First-principles data

According to WC, a two-dimensional structure of Mo2SSe2Te (remark: doubtful: it includes the strain energy of another functional's geometry) has a mixing energy relative to isostructural Mo2S3Te and Mo2Se3Te sheets of 6.198 meV per atom.
At the WC level, a two-dimensional structure of Mo2S2SeTe (remark: doubtful: it includes the strain energy of another functional's geometry) shows a mixing energy relative to isostructural Mo2S3Te and Mo2Se3Te sheets of -4.315 meV per atom.